Simulation summary

We ran DFT-r2SCAN on a neutral vacancy on the Ti sublattice in titanium trialuminide (TiAl3) [I4/mmm] (Δμ_Ti = 0 relative to the pure element) (remark: not checked against measurements) and found that its ΔE_f is 2.7 eV.
We ran DFT-r2SCAN on the 14 O atoms (those within 4 Å of the defect) at an O vacancy holding one H (charge -1; as H on metal; the missing O was bonded to 3 In and 1 Zn; nearest metals In at 2.0 Å, In at 2.1 Å, Zn at 2.3 Å, In at 2.5 Å and Zn at 3.3 Å) in non-crystalline In–Ga–Zn oxide with [In]:[Ga]:[Zn] = 2:1:1 (remark: not checked against measurements; a learned potential made the glass; it may ionize in a larger cell; metals trap two of the electrons, and in HSE06 such forms are almost never as stable as charge +1; includes a lasting rearrangement of the glass; without the cell's charged background, about 0.2 eV higher per unit of positive charge) and found that its mean initial-state O 1s core-level shift (CLS) in binding energy vs. the same atoms without the defect is -0.15 eV.
When a C atom (bonded to 3 H and C; one of 2 alike) of intact adsorbed AlMe2(OiPr) on α-quartz SiO2(0001) with a geminal silanol density of 9.7 nm⁻² (θ = 0.70 nm⁻²) is calculated with HSE06 ΔSCF on r2SCAN+rVV10 geometries (remark: not checked against measurements), the carbon 1s core-electron binding energy shift (ΔCEBE) relative to C bonded to 3 H and one C in gaseous (CH3)2AlOCH(CH3)2 is -0.46 eV.
When thermal atomic layer deposition of TiSi2 on the Si-terminated (111) surface of C54-TiSi2 by sequential exposure to TiF4, SiH4 and H2 (doses: 10 Pa for 2 s then 100 Pa for 10 s then 100 Pa for 10 s, with 5 s purges) is calculated with a mean-field microkinetic model on rev-vdW-DF2 (worse than guessing on published processes) (remark: this model missed its lab check; some by-products' volatility is assumed; saturation is unsure, as dense layers rebuild the surface; self-limited growth), the net Si gain per ALD cycle at a substrate temperature of 300 °C is 2.8 atoms/nm² and the net Ti gain per ALD cycle at a substrate temperature of 300 °C is 1.4 atoms/nm².
We ran transition-state theory on rev-vdW-DF2//r2SCAN+rVV10 on the reaction C6H6N* + H2 → aniline + H* at a full inhibitor layer of aniline (bound by aniline + OH* → C6H6N* + H2O; 3.6 per nm²) on wurtzite CoO(0001) with 5.7 bridging OH per nm² (a model of native cobalt oxide) (A = 1.40 nm², P = 10 Pa) (remark: r2SCAN+rVV10 missed its lab check on layers' densities and losses; the reference surface relaxed to a lower form; the surface rearranged as it relaxed; this method nearly closes the oxide's gap) and found that its common logarithm of the rate coefficient for the reverse process (per second) at 250 °C is 9.9 and its log10 γ (γ = reaction probability per collision) at 250 °C is -6.5.
We ran CCSD(T)//ωB97X-D3(BJ) on the gas-phase dissociative ionization e⁻ + iPr → C3H6⁺ + H + 2 e⁻ (parent molecule: isopropyl radical) (remark: not checked against measurements) and found that its thermodynamic energy threshold E_thr at 0 K is 11.19 eV.
When gaseous TaS2⁻ (singlet, anion of: tantalum disulfide) is calculated with PBE0-D3(BJ)//ωB97X-D3(BJ), the ΔE_elec(triplet − singlet) is 0.14 eV.
We ran r2SCAN with HSE06 band edges on a S atom occupying an O lattice site in rutile germanium dioxide and found that its highest stable charge state is 2 e and its lowest thermodynamically stable charge state is 0.00 e.
When the unimolecular decomposition of SnF(OH)2(g) to Sn(OH)2(g) and F(g) is calculated with ωB97M-V//ωB97X-D3(BJ) (remark: not checked against measurements), the bond dissociation energy at 0 K is 2.88 eV.
When an O atom (neighbours Ga at 2.02 Å (which has 4 O), In at 2.16 Å (5 O), In at 2.22 Å (5 O), In at 2.26 Å (5 O); 2.65 Å from the defect) at an O vacancy (charge +1; the missing O was bonded to 4 In; nearest metals In at 2.2 Å, In at 2.3 Å, In at 2.3 Å, In at 2.4 Å and In at 3.6 Å) in amorphous oxide of In and Ga in the atomic ratio 3:1 is calculated with DFT-r2SCAN (remark: not checked against measurements; a learned potential made the glass; it may ionize in a larger cell; this form is never the stable one in HSE06), the Fermi contact coupling A_iso of ¹⁷O is -63.5 MHz, the ¹⁷O hyperfine principal value (smallest in magnitude) is -56.2 MHz, the ¹⁷O hyperfine principal value (intermediate in magnitude) is -57.0 MHz and the ¹⁷O hyperfine coupling A_zz (largest-magnitude principal value) is -77.5 MHz.
When a free-standing (112) film of 8 cation layers cut from tetragonal (P42/nmc) ZrO2 (indexed on a 3.6 × 3.6 × 5.2 Å cell, at +3% biaxial strain, bare) is calculated with one-shot HSE06 on r2SCAN+rVV10 orbitals and geometries (remark: not checked against measurements; it may have no barrier to the lower form; only metastable), the surface energy γ (mean of both faces, relative to the equally strained crystal) is 1.5 J/m² and the total energy minus that of the strain-free bulk P21/c structure is 593.6 meV per cation.
When a 4-atom Cu cluster on monolayer WS2 (lowest heaped or upright form) is calculated with r2SCAN+rVV10, the r_min(Cu-Cu) within the cluster is 2.24 Å, the shortest distance to a surface S atom is 2.12 Å, the q_B(cluster) is 0.44 e, the cluster-projected net spin moment, Hirshfeld scheme is 0.0 Bohr magnetons and the E_adh (vs. isolated cluster at its as-adsorbed geometry, positive if bound) is 2.58 eV.
We ran r2SCAN on HSE06 geometries on a Nb atom occupying a Hf lattice site in m-hafnium oxide (charge -1, spin 1, about C1 symmetry, nucleus: O with 3 Hf at 2.12 to 2.23 Å and 1 Nb at 2.22 Å, 2.22 Å from the atom with the most spin) and found that its e²qQ/h for ¹⁷O is -0.94 MHz and its net unpaired spin inside the atomic Voronoi polyhedron is 0.059 electrons.
When the reaction HF + Si(GeH3)3(OSiH3) → SiF(GeH3)2(OSiH3) + GeH4 in aqueous solution (1 M undissociated species in pure water, implicit solvent only) is calculated with DLPNO-CCSD(T)/CBS//B3LYP-D4 plus ωB97M-V/SMD solvation (remark: checked against only a few measurements; the continuum hydrates HF too weakly), the G(products) − G(reactants) at 25 °C is -112.6 kJ mol⁻¹.
We ran DFT (LDA) on Ba-doped SrTiO3 perovskite (3 Ba replacing Sr per 4 f.u.) (lowest arrangement found, (001) film at +2% biaxial strain, space group Pmm2, pseudocubic axes a ≤ b) (remark: the same calculation in r2SCAN+rVV10 missed its lab check; for one orientation of the dopants; the cell is polar, so this may be a frozen ferroelectric's response; r2SCAN+rVV10 missed a lab check of how strain shifts anatase's soft mode; omits the quantum motion that keeps real SrTiO3 non-polar) and found that its soft-mode frequency along the a axis is 81 cm⁻¹, its frequency of the soft mode polarized along b is 81 cm⁻¹, its frequency of the c-polarised soft phonon is 132 cm⁻¹, its Δε_soft/ε_ion along a is 0.10, its ratio of the soft-mode dielectric strength to the ionic permittivity along b is 0.10 and its ratio of the soft-mode dielectric strength to the ionic permittivity along c is 0.10.
We ran HSE06 on r2SCAN geometries on an O atom (bonded to 4 Ga; to 3 Ga without the defect; 2.87 Å from the defect) at an O vacancy (charge +2; the missing O was bonded to 3 Ga; nearest metals Ga at 2.4 Å, Ga at 2.5 Å, Ga at 2.6 Å, Ga at 3.5 Å and Ga at 3.5 Å) in amorphous Ga2O3 (remark: such values missed their lab check; a learned potential made the glass; includes a lasting rearrangement of the glass) and found that its oxygen-17 quadrupolar coupling C_Q is 2.81 MHz.
When one Au atom on free-standing pristine monolayer 1H-MoTe2 is calculated with RPBE on r2SCAN+rVV10 geometries (remark: the same calculation in r2SCAN+rVV10 missed its lab check), the −ΔE_ads at the most stable site, relative to the free atom is 0.64 eV and the energy at the penetration transition state, referenced to the free atom is 1.81 eV.
We ran RPBE on r2SCAN geometries on amorphous Ru50Ta50 with one Ru atom replaced by Ge (average over sites) (remark: not checked against measurements; a learned potential made the glass; only 2 sites gave a value) and found that its substitutional energy with respect to bulk germanium and bulk ruthenium is -0.27 eV.
We ran r2SCAN+rVV10//rev-vdW-DF2 on the reaction CH3N(CH)CH2* + O* → CH3N(C)CH2* + OH* on the Mo(110) surface (remark: not checked against measurements) and found that its reaction energy with each species adsorbed separately is 0.76 eV.
When a Ga atom (bonded to 4 O; to 5 O without the defect; 2.69 Å from the defect) at an O vacancy (charge +2; the missing O was bonded to 3 Ga; nearest metals Ga at 2.5 Å, Ga at 2.7 Å, Ga at 3.3 Å, Zn at 3.3 Å and Zn at 3.4 Å) in non-crystalline In–Ga–Zn oxide with [In]:[Ga]:[Zn] = 1:2:1 is calculated with HSE06 on r2SCAN geometries (remark: such values missed their lab check; a learned potential made the glass; includes a lasting rearrangement of the glass), the C_Q (e²qQ/h) of ⁷¹Ga is -14.2 MHz.
We ran ωB97M-V//r2SCAN+rVV10 on the etch step (*N)2(*NH)Si(NH2) + HF(g) → (*N)2(*NH)SiF + NH3(g) (HF replacing NH2) on β-phase Si3N4(0001) with mixed surface termination, 6.0 NH2 plus 6.0 NH per nm² (1.50 nm^2 surface supercell) (remark: not checked against measurements) and found that its adsorption energy before reaction (negative if bound) is -0.67 eV, its reaction energy from the separated reactants to the separated products is -0.99 eV, its energy of the adsorbed product state with respect to the separated reactants is -1.29 eV and its desorption energy of the gaseous reaction product is 0.30 eV.
When AlN with dual cation substitution by Ca (16.7%) and Hf (16.7%) in the layered-hexagonal (h-BN-type) phase, layers held planar (relaxed lattice parameters and positions (zero stress), one Al32Ca8Hf8N48 SQS, no configurational averaging) is calculated with r2SCAN+rVV10 (remark: not checked against measurements), the a is 3.477 Å and the unit-cell edge c is 4.392 Å.
We ran ωB97M-V//ωB97X-D3(BJ) on gaseous SiCpCl3 (name: trichloro(cyclopentadienyl)silane) and found that its energy change on structural relaxation of the cation after vertical ionization is -0.32 eV.
We ran transition-state theory on r2SCAN+rVV10 on the reaction H* + H* → H2(g) (recombinative desorption) with one atom from each of two neighbouring top atoms that aren't dimerised (SiH-H and GeH-H) on Si(001)-(2×1):H (periodic surface cell, 2.36 nm²) (remark: this method missed its lab check on barriers; a lower path may exist) and found that its log₁₀ of the first-order rate constant for barrier crossing at 400 °C, in s⁻¹ is -4.2, its log₁₀ of the first-order rate constant for barrier crossing at 600 °C, in s⁻¹ is -0.1, its log₁₀ of the first-order rate constant for barrier crossing at 800 °C, in s⁻¹ is 2.4 and its log₁₀ of the first-order rate constant for barrier crossing at 1000 °C, in s⁻¹ is 4.2.
We ran RPBE ΔSCF on r2SCAN+rVV10 geometries on an Al atom (bonded to 2 C and Cl, and to O of the surface) of intact adsorbed AlMe2Cl on TiN(111) slab capped by a complete O plane in place of the next N plane, with one O–H bond per three capping O atoms (θ = 1.08 nm⁻²) (remark: its lab check passed, but had no case like this; an idealized termination; its calibration, in a metal, may not carry over) and found that its aluminum 2p3/2 electron binding energy below the Fermi level after calibration against a single experimental peak is 73.55 eV.
We ran ωB97M-V/C-PCM//B3LYP-D4 on the aqueous cleavage of the Si-O bond of Si(OH)2(O⁻)-OSiH3 (a cluster model of SiO2 in an alkali) by HF (3 further explicit waters, etchant at 1 mol/L, associative path) (remark: this method missed its lab check) and found that its free energy of activation ΔG_act (25 °C, max. rise from reactants or any prior minimum) is 48.4 kJ mol⁻¹ and its base-10 logarithm of the per-bond Eyring rate in s⁻¹ at 25 °C and an etchant concentration of 1 mol L⁻¹ is 4.3.
We ran vdW-DF2 on GeH2/Cu(111), clean surface (molecular adsorption, coverage 1.14 nm⁻²) (remark: at best metastable, as a reacted form is lower in r2SCAN+rVV10) and found that its shortest bond from adsorbate Ge to surface Cu is 2.54 Å.
We ran HSE06 on r2SCAN geometries on an O atom (bonded to 1 In, 1 Ga and 1 Zn; 3.27 Å from the defect) (the lower in coupling of 2 such) at an O vacancy (charge 0; the missing O was bonded to 1 In, 1 Ga and 2 Zn; nearest metals Zn at 1.4 Å, Zn at 1.7 Å, In at 2.3 Å, Ga at 2.7 Å and Ga at 3.1 Å) in amorphous InGaZnO4 cooled from the melt at 3 K/ps (remark: such values missed their lab check; a learned potential made the glass; includes a lasting rearrangement of the glass) and found that its oxygen-17 quadrupolar coupling C_Q is 3.30 MHz.
We ran r2SCAN + Boltzmann transport with a constant relaxation time on AlB2-type scandium diboride [P6/mmm] (structure optimized with r2SCAN) (remark: this method missed its lab check on Hall coefficients for a constant mean free path; a component's sign depends on the scattering that is assumed) and found that its 295 K ordinary Hall coeff. (low field, B along a, − for electrons, + for holes) is 1.04 ×10⁻¹⁰ m³/C, its ordinary Hall coefficient R_0 in the low-field limit (T = 295 K, H ∥ c, negative for electrons) is 0.507 ×10⁻¹⁰ m³/C and its 295 K ordinary Hall coeff. (low field, avg. over directions, − for electrons, + for holes) is 0.860 ×10⁻¹⁰ m³/C.
When Sc-substituted wurtzite GaN (16.7% cation-site substitution) (uniform switching path through layered-hexagonal, (0001) film, ε_biax = -3%, one quasirandom Ga40Sc8N48 cell) is calculated with HSE06 on r2SCAN+rVV10 geometries, the computed band gap (at the transition state) is 2.7 eV.
When an O atom (bonded to 3 In; 2.96 Å from the defect) at interstitial H (charge +1; as a hydroxyl; nearest metals In at 2.4 Å, In at 2.6 Å, In at 2.7 Å, Zn at 2.7 Å and In at 3.1 Å) in amorphous In-Ga-Zn oxide (In:Ga:Zn = 4:1:1) is calculated with HSE06 on r2SCAN geometries (remark: such values missed their lab check; a learned potential made the glass), the oxygen-17 quadrupolar coupling C_Q is 5.19 MHz.
When SiCH3* + H* → CH4* + Si* on the Si-terminated IrSi(011) surface (b < a < c) is calculated with harmonic transition-state theory on optB88-vdW//rev-vdW-DF2 (remark: the same calculation in rev-vdW-DF2 missed its lab check on barriers), the log10(k_f/s⁻¹) at 200 °C, per site at unit coverages is -6.4, the log10(k_f/s⁻¹) at 300 °C, per site at unit coverages is -3.0, the log10(k_f/s⁻¹) at 400 °C, per site at unit coverages is -0.7 and the log10 of the site-normalized backward rate constant in s⁻¹ at unit coverages, 300 °C is -2.8.